{"compound": "reaction TiBr4(g) + 7/2 [AlH(CH3)2]2(g) → TiAl2(s) + 4 Al(CH3)2Br(g) + AlH2(CH3)(g) + 5 CH4(g)", "method": "CCSD(T) with measured sublimation enthalpies and rev-vdW-DF2's formation energy of the solid", "reaction enthalpy ΔH at T = 298 K [eV]": -1.67}
{"compound": "N vacancy near the SiO2/Si3N4 interface", "system": "distance to interface 1 = 1.1 Å, in a-SiO2, Si coordination number 3, EF − E_VBM(a-Si3N4) = 0, μ from the N2 molecule", "method": "r2SCAN meta-GGA", "remark": "one site in one model; the defect moves or rebonds away from this site; not converged with the cell's size; not checked against measurements", "defect formation energy E_f for q = +1 [eV]": 1.40}
{"compound": "an isolated pair of neutral Ni and Sr atoms", "system": "lowest electronic state found, spin-unrestricted", "method": "scalar-relativistic r²SCAN", "⟨S**2⟩ at r = 0.6 Å": 2.06, "⟨S**2⟩ at r = 0.7 Å": 0.00, "⟨S**2⟩ at r = 0.8 Å": 0.00, "⟨S**2⟩ at r = 0.9 Å": 0.00, "⟨S**2⟩ at r = 1 Å": 0.00, "⟨S**2⟩ at r = 1.1 Å": 0.00}
{"compound": "alpha-Al2O3", "space_group": "R-3c", "system": "C on Al's site next to interstitial H, charge +1, spin 1/2, about C1 symmetry, nucleus: O with 1 C at 1.40 Å and 1 Al at 1.99 Å, 1.4 Å from the atom with the most spin", "method": "HSE06 hybrid DFT", "remark": "this charge is never the stable one", "integrated p spin density inside the atomic PAW sphere [electrons]": 0.038}
{"compound": "gas-phase reaction IrCl → Ir + Cl", "method": "r²SCAN-D4//PBE0-D3(BJ)", "remark": "not checked against measurements; spin-orbit coupling is treated only roughly", "bond-breaking enthalpy at 298 K [kJ/mol]": 355.8}
{"compound": "H3PO4-induced splitting of the Si–N bond in a water-solvated silicon nitride cluster (Si(NH2)3-NHSiF3)", "system": "3 added explicit waters, c(etchant) = 1 mol/L, along the associative path", "method": "ωB97M-V/SMD//B3LYP-D4", "remark": "this method missed its lab check", "complexation free energy at 25 °C (reactant complex minus separated reactants) [kJ/mol]": -1.3, "ΔG‡(TS1) vs. separated reactants (Si–O formation, 25 °C) [kJ/mol]": 22.1, "free energy of intermediate 1 (adduct) at 25 °C with respect to the separated reactants [kJ/mol]": 21.6, "ΔG(TS2, 3 H transfers) vs. separated reactants at 25 °C [kJ/mol]": 21.7, "Gibbs free energy change from the separated reactants to the second intermediate, an adduct, at 25 °C [kJ/mol]": -40.5, "ΔG(separated reactants → H-transfer TS3) at 25 °C [kJ/mol]": 22.1}
{"compound": "HfO2", "space_group": "Pca21", "system": "Se on O's site, on the 4a site with 3 Hf + 1 O neighbours at a mean 2.21 Å, with the pure elements as reservoirs", "method": "rev-vdW-DF2 with HSE06 band edges", "remark": "not checked against measurements", "defect formation energy with EF halfway between the VBM and CBM [eV]": 6.85, "defect charge state q (EF at midgap) [e]": 0.00}
{"compound": "gas-phase reaction GaMe2(OiPr) + HF → GaMeF(OiPr) + CH4", "method": "r²SCAN-D4//PBE0-D3(BJ)", "reaction enthalpy at 298 K [kJ/mol]": -113.8}
{"compound": "gas-phase reaction Rh(EtCp)(chd) + H2 → RhH(chd) + EtCpH", "system": "chd: 1,3-cyclohexadiene", "method": "PBE0-D3(BJ)", "modulus of the imaginary harmonic frequency of the transition structure [cm⁻¹]": 1064, "TS H-H distance (bond cleaved) [Å]": 1.226, "breaking Rh-C bond length in the transition state [Å]": 2.663, "interatomic distance between carbon and hydrogen in the transition state, for the bond that forms [Å]": 1.467, "interatomic distance between rhodium and hydrogen in the transition state, for the bond that forms [Å]": 1.605}
{"compound": "the gas-phase dissociative electron attachment e⁻ + SnMe(OH)2 → Sn(OH)2 + CH3⁻", "method": "r²SCAN-D4//ωB97X-D3(BJ)", "remark": "not checked against measurements", "thermodynamic threshold (T = 0 K) [eV]": 0.87}
{"compound": "β-Ga2O3 (space group C2/m) doped with 6.3×10²⁰ cm⁻³ Zr substituting for 1.67% of the Ga", "system": "dopants: neutral and periodic, site neighbors: 6 O, lattice: undoped r2SCAN, SOC: off", "method": "TASK on r²SCAN geometries", "remark": "not checked against measurements", "cell volume times rms matrix element of the dopant potential between conduction states separated by 0.56 Å⁻¹ and lying 0.92 eV from the band edge [eV Å³]": 16}
{"compound": "copper (Cu)", "space_group": "#225", "system": "substitutional Co on the Cu site at the 1/2⟨110⟩ edge dislocation, b = 1/2⟨110⟩, line direction ⟨112⟩, slip plane (111), defect spacing of 8.7 Å along the line", "method": "r²SCAN on PBEsol geometries", "remark": "this method missed its lab check; only the best place tried, as it's hardly bound or is repelled", "defect–dislocation binding energy, positive for attraction [eV]": -0.10}
{"compound": "gaseous NbOCl3", "method": "PBE0-D3(BJ)", "dipole moment [D]": 1.05, "E_HOMO [eV]": -9.84, "calculated E_LUMO − E_HOMO [eV]": 6.52, "zero point energy [kJ/mol]": 18.8, "molar entropy under standard conditions of pressure, 298 K [J/(mol K)]": 355, "harmonic frequency of the mode with the highest IR intensity [cm⁻¹]": 450}
{"compound": "Sn-doped InGaZnO4 (R3m, 4% of Ga sites, 4.9×10²⁰ cm⁻³)", "system": "crystal with Ga and Zn in separate layers, periodic array of neutral dopants, at the undoped r2SCAN lattice, site symmetry 3m", "method": "r2SCAN meta-GGA", "remark": "not checked against measurements", "average first-shell distance around tin [Å]": 2.010, "smallest first-neighbour distance around tin [Å]": 1.999, "length of the longest bond between tin and its nearest neighbours [Å]": 2.036, "distance of Sn from the ideal lattice position [Å]": 0.01, "average nearest-neighbor distance of the replaced atom in the undoped crystal [Å]": 1.932}
{"compound": "methylated amorphous SiO2 with 2.8 Si-CH3/nm² and 1.4 OH/nm² (model of SiOCH)", "system": "reaction O-H* + SiMe2(NMe2)2 → O-SiMe2(NMe2)* + HNMe2 (SiMe2(NMe2)2 = bis(dimethylamino)dimethylsilane), A = 1.45 nm² per cell", "method": "ωB97M-V//r²SCAN+rVV10 with a CCSD(T) cluster correction", "remark": "r2SCAN+rVV10 missed its lab check on barriers; one patch of a glass that a learned potential made; the slab may have a lower form", "saddle-point energy relative to the isolated reactants [eV]": -0.41}
{"compound": "zinc-blende AlP", "space_group": "F-43m", "system": "W on Al's site, charge +1, 2 unpaired electrons, no free-carrier scattering, 1e20 defects/cm³", "method": "HSE06 (partly with r²SCAN force constants) + T-matrix and Boltzmann transport", "remark": "the same calculation in r2SCAN missed its lab check on dopants that give free carriers; the defect's scattering is probably a little low; leaves out scattering by the defect's spin or reorientation", "lattice thermal conductivity κL at 200 K [W/m-K]": 47.8, "lattice thermal conductivity κL at 400 K [W/m-K]": 30.3, "lattice thermal conductivity κL at 600 K [W/m-K]": 22.4}
{"compound": "benzene adsorbed on TiN(111), with a full layer of NH in the places of the next N", "system": "not dissociated, surface concentration 1.08E14 cm-2", "method": "vdW-DF2", "remark": "not checked against measurements; an idealized termination", "E_slab+ads − E_slab − E_ads,free [eV]": -0.41}
{"compound": "InGaZnO4 (amorphous, low density, 5.53 g/cm³)", "system": "O atom (bonded to 3 In and 1 Zn at 1.91 to 2.52 Å), sample 6, generated by quenching, no defect introduced", "method": "HSE06 on r²SCAN geometries", "remark": "such values missed their lab check; a learned potential made the glass", "C_Q(¹⁷O) [MHz]": 4.01}
{"compound": "perovskite SrTiO3 with 1 Ba for Sr in 4 formula units", "system": "(110) film at 0% biaxial strain, space group Pm, pseudocubic axes a ≤ b, single domain at 0 K and fixed strain", "method": "DFT-LDA", "remark": "the same calculation in r2SCAN+rVV10 missed its lab check; functionals disagree over twofold along one direction; for one orientation of the dopants; the cell is polar, so this may be a frozen ferroelectric's response; its symmetry isn't settled; omits the quantum motion that keeps real SrTiO3 non-polar", "average total (electronic + ionic) dielectric constant": 419, "out-of-plane ε(0)": 296, "static dielectric constant ε0 in the a direction": 382, "total (electronic + ionic) dielectric constant along b": 382, "static permittivity εc": 493}
{"compound": "elementary step Al(CH3)2Cl* + TiBr4* → Al(CH3)2BrCl* + TiBr3* on the Al-terminated (110) surface of γ-TiAl", "method": "r²SCAN+rVV10//rev-vdW-DF2", "remark": "this method puts whole depositions too far uphill; the energy of spin polarization is rev-vdW-DF2's; the slab's lower magnetic state isn't used", "ΔE of reaction with adsorbates at infinite separation [eV]": 0.54}
{"compound": "reaction SiH(OSiH3)(SiH3)-SiH3 + HF2⁻ (Si-Si cleavage, aqueous, Si native oxide cluster model)", "system": "3 added explicit waters, c(etchant) = 1 mol/L, along the associative path", "method": "LC-ωPBE-D3(BJ)/SMD//B3LYP-D4", "remark": "this method missed its lab check; the change with temperature is unreliable; rough, as its top isn't a saddle", "common logarithm of the transition-state theory (TST) rate per bond per second in 1 molar etchant at 80 °C": -1.8}
{"compound": "monoclinic (P21/c) ZrO2 with N on 3.12% of the anion sites and F on 3.12% of the anion sites", "system": "σ = 0, Zr32O60N2F2 supercell", "method": "r2SCAN meta-GGA", "remark": "not checked against measurements", "shortest pseudocubic lattice parameter [Å]": 5.170, "median of the three pseudocubic lattice parameters [Å]": 5.221, "longest cell edge in the pseudocubic setting [Å]": 5.341}
{"compound": "hydroxylated m-ZrO2(-111) with 4.5 bridging OH/nm²", "system": "reaction O-H* + MoO2Br2 → O-MoO2Br* + HBr, surface cell area 1.33 nm², p = 10 Pa", "method": "transition-state theory on rev-vdW-DF2//r²SCAN+rVV10", "remark": "this method missed its lab check on sticking probabilities; includes a rearrangement of the surface; the adsorbed molecule has a nearly broken bond; with estimated vibrations", "log10 of net reaction events per site per second at 150 °C, disregarding competing reactions": 4.2, "log10 of net reaction events per site per second at 250 °C, disregarding competing reactions": 4.1, "log10 of net reaction events per site per second at 350 °C, disregarding competing reactions": 4.1, "log10 of net reaction events per site per second at 450 °C, disregarding competing reactions": 4.1}
{"compound": "amorphous mixed oxide of indium, gallium and zinc in the atomic proportions 5:1:6", "system": "O atom (neighbours In at 2.07 Å (which has 5 O), In at 2.16 Å (6 O), In at 2.20 Å (6 O)), quenched, defect-free, sample ID 2, 1 eV broadening applied, energy calibrant: measured ZnO peak", "method": "r²SCAN with a full core hole", "remark": "such values missed their lab check; a learned potential made the glass", "O K-edge absorption onset at a cross section of 0.25 Mb [eV]": 531.30, "E_centroid (O K-edge XAS, 528–548 eV) [eV]": 537.97, "O K-edge XANES peak energy (peak 1 of 4) [eV]": 533.1, "energy position of oxygen K-edge XANES peak 2 of 4 [eV]": 534.5, "oxygen K-edge NEXAFS peak position (3rd peak out of 4) [eV]": 538.9, "4th peak energy in O K-XANES (of 4 peaks) [eV]": 544.4}
{"compound": "bare (111)-oriented rhodium surface", "system": "C atom (in CH3; bonded to 3 H, and to 3 Rh of the surface) of reacted AlMe2(OiPr) (split into C4H10AlO (on Rh) and CH3 (on Rh)), adsorbed at an areal density of 1.01/nm²", "method": "r²SCAN on r²SCAN+rVV10 geometries", "remark": "other products may be lower", "ground-state QTAIM charge of C [e]": -0.38, "final-state partial charge on C from Bader analysis, including the charge of the core hole [e]": -1.16, "gain in QTAIM electron population of the adsorbate due to the core hole (exaggerates the charge transfer)": 0.74}
{"compound": "gas-phase ligand exchange ZnCl2 + Zn(C2H5)2 → Zn(C2H5)Cl + Zn(C2H5)Cl", "method": "ωB97X-D3(BJ)", "length of the new zinc–carbon bond in the reaction product [Å]": 1.94, "Mayer bond order of the product's new zinc–carbon bond": 1.04, "length of the new zinc–chlorine bond in the reaction product [Å]": 2.11, "Mayer bond order of the product's new zinc–chlorine bond": 1.02, "Zn Hirshfeld charge (product) [e]": 0.50}
{"compound": "gaseous Ta(NtBu)H2⁻", "system": "triplet, anion of: (tert-butylimido)dihydridotantalum", "method": "r²SCAN-D4//ωB97X-D3(BJ)", "remark": "the singlet is spin-contaminated, so the true gap may differ much; a ground state's spin is unsure", "E(singlet) − E(triplet) [eV]": -0.01}
{"compound": "amorphous mixed oxide of indium, gallium and zinc in the atomic proportions 1:2:1", "system": "Zn atom (bonded to 3 O; to 5 O without the defect; 2.46 Å from the defect) at an O vacancy (charge 0; the missing O was bonded to 1 In, 2 Ga and 1 Zn; nearest metals In at 1.4 Å, Ga at 1.8 Å, Zn at 2.5 Å, Ga at 2.5 Å and Ga at 3.5 Å)", "method": "r2SCAN meta-GGA", "remark": "such values missed their lab check; a learned potential made the glass", "⁶⁷Zn NQCC (C_Q) [MHz]": 44.8, "EFG asymmetry parameter η": 0.60}
{"compound": "oxygen-deficient Ga-doped rutile TiO2 (2 Ti-site Ga and 1 O vacancy in 12 f.u.)", "system": "lowest arrangement found, stress-free, space group Pmm2, the ideal rutile cell's axes a ≤ b, single domain at 0 K and fixed strain", "method": "DFT (PBEsol)", "remark": "the same calculation in r2SCAN+rVV10 missed its lab check; the cell is polar, so this may be a frozen ferroelectric's response; its symmetry isn't settled; undoped rutile TiO2 comes out much too soft", "large-signal εr (E ∥ c, ±1 MV/cm)": 284, "induced dipole moment per unit volume along c in a 1 MV/cm field [μC/cm2]": 25.02, "charged energy density for a c-axis field of 1 MV/cm [J/cm³]": 7.02}
{"compound": "gaseous CoH(CO)", "system": "name: carbonylhydridocobalt", "method": "ωB97M-V//ωB97X-D3(BJ)", "remark": "spin-contaminated", "Co 3d character of the excess-electron orbital in the relaxed anion [%]": 64, "Co 4s character of the excess-electron orbital in the relaxed anion [%]": 33, "root-mean-square orbital radius r_rms of the excess electron (relaxed anion) [Å]": 1.4}
{"compound": "dissociation of adsorbed CH3NH into adsorbed CH3 and NH on the Si-terminated NbSi2(10-12) surface", "method": "harmonic transition-state theory on optB88-vdW//rev-vdW-DF2", "remark": "the same calculation in rev-vdW-DF2 missed its lab check on barriers; the surface itself rearranges", "log10 of the forward rate coefficient in s⁻¹ at 200 °C": -7.8, "log10 of the forward rate coefficient in s⁻¹ at 300 °C": -4.0, "log10 of the forward rate coefficient in s⁻¹ at 400 °C": -1.3, "log10 of the reverse reaction rate per site in s⁻¹ at unit coverages and 300 °C": -11.4}
{"compound": "Sr2Cu6P5", "space_group": "#139", "system": "geometry optimized at the r²SCAN level", "method": "LAK + Boltzmann transport with a constant relaxation time", "remark": "the same calculation in r2SCAN missed its lab check on Hall coefficients for a constant mean free path", "ordinary low-field Hall coefficient RH for B ∥ a at 295 K (negative for electrons) [×10⁻¹⁰ m³/C]": 9.61, "low-field ordinary Hall coefficient RH at 295 K for B ∥ c [×10⁻¹⁰ m³/C]": 4.74, "low-field ordinary Hall constant at 295 K, averaged over field directions (positive if hole-like) [×10⁻¹⁰ m³/C]": 7.99}